Simulation summary

TiO2(CO2)2 in P-1 / r2SCAN+rVV10 / net magnetization 0.00 μB/atom
TmPt5 in F-43m / r²SCAN / volumetric mass density 18.49 g cm⁻³ / density of states at the Fermi level 0.821 per eV per atom
ScAs3Se6 in P2/m / r2SCAN+rVV10 / volumetric mass density 5.06 g cm⁻³ / energy above the convex hull of competing phases 13 meV atom⁻¹ / cohesive energy 3.54 eV/atom
WCo3 in P-6m2, (11-20) surface / r²SCAN / surface energy γ 2.17 J m-2